First-principles data

| Crystal | System | Functional | Remark | Work function change on adsorption [eV] | Magnitude of the adsorbate's Hirshfeld spin moment [μB] |
|---|---|---|---|---|---|
| OH adsorbed on bare Ti(0001) | coverage 0.84 per nm², intact | r2SCAN+rVV10 | the slab's magnetism is unchecked; the slab's magnetism is probably much exaggerated; at best metastable, as a reacted form is lower in r2SCAN+rVV10 | -0.35 | 0.10 |